Computed values

[r²SCAN+rVV10] acetylacetone (enol) adsorbed on Ge(100)-(2×1), with one SH and one H on each dimer, and every SH on the same side of the row, coverage 0.78 per nm², intact: surface distortion energy = 0.04 eV, adsorbate deformation energy = 0.02 eV, interaction energy (E_int) of the distorted fragments, adsorbate and surface = -0.59 eV, nonlocal dispersion contribution to the adsorption energy = -0.30 eV
[r²SCAN+rVV10] SiMe4 adsorbed on bare bixbyite Y2O3(111), coverage 0.52 per nm², intact: surface distortion energy = 0.02 eV, adsorbate deformation energy = 0.03 eV, interaction energy (E_int) of the distorted fragments, adsorbate and surface = -0.85 eV, nonlocal dispersion contribution to the adsorption energy = -0.37 eV
[r²SCAN+rVV10] acetic acid adsorbed on hydroxylated monoclinic ZrO2(001), with 7.5 bridging OH per nm², coverage 0.93 per nm², intact (remark: at best metastable, as a reacted form is lower in r2SCAN+rVV10): surface distortion energy = 0.35 eV, adsorbate deformation energy = 0.21 eV, interaction energy (E_int) of the distorted fragments, adsorbate and surface = -1.91 eV, nonlocal dispersion contribution to the adsorption energy = -0.26 eV
[r²SCAN+rVV10] SiH(NMe2)3 adsorbed on Si0.5Ge0.5(100), with OH on each dimer's Si and H on its Ge, on alternate sides of the row, coverage 0.82 per nm², intact (remark: one random arrangement of the alloy): surface distortion energy = 0.21 eV, adsorbate deformation energy = 0.10 eV, interaction energy (E_int) of the distorted fragments, adsorbate and surface = -1.15 eV, nonlocal dispersion contribution to the adsorption energy = -0.52 eV
[r²SCAN+rVV10] W(NtBu)2(NMe2)2 adsorbed on hydroxylated β-Ga2O3(010), with 5.8 terminal OH and 5.8 bridging OH per nm², coverage 0.49 per nm², intact (remark: at best metastable, as a reacted form is lower in r2SCAN+rVV10): surface distortion energy = 1.21 eV, adsorbate deformation energy = 1.53 eV, interaction energy (E_int) of the distorted fragments, adsorbate and surface = -4.31 eV, nonlocal dispersion contribution to the adsorption energy = -1.08 eV
[r²SCAN+rVV10] MeOH adsorbed on α-cristobalite SiO2(101) with 4.9 OCH3 per nm², coverage 0.61 per nm², intact (remark: distant slab atoms move, so it may depend on the cell's size): surface distortion energy = 0.07 eV, adsorbate deformation energy = 0.00 eV, interaction energy (E_int) of the distorted fragments, adsorbate and surface = -0.57 eV, nonlocal dispersion contribution to the adsorption energy = -0.20 eV, ΔZPVE upon adsorption = 0.05 eV, highest harmonic wavenumber of the adsorbate = 3735 cm-1
[r²SCAN+rVV10] MoO2Cl2/F-covered AlN(0001), 3 F per 4 top Al, coverage 1.00 per nm², intact (remark: the slab has an unscreened polarization field; a bond of the surface opens): surface distortion energy = 1.28 eV, adsorbate deformation energy = 0.53 eV, interaction energy (E_int) of the distorted fragments, adsorbate and surface = -4.94 eV, nonlocal dispersion contribution to the adsorption energy = -0.38 eV, ΔZPVE upon adsorption = 0.06 eV, highest harmonic wavenumber of the adsorbate = 947 cm-1
[r²SCAN+rVV10] acetic acid adsorbed on Cu(100), with half a layer of Cl in fourfold hollows (c(2×2)), coverage 0.99 per nm², intact: surface distortion energy = 0.00 eV, adsorbate deformation energy = 0.00 eV, interaction energy (E_int) of the distorted fragments, adsorbate and surface = -0.31 eV, nonlocal dispersion contribution to the adsorption energy = -0.20 eV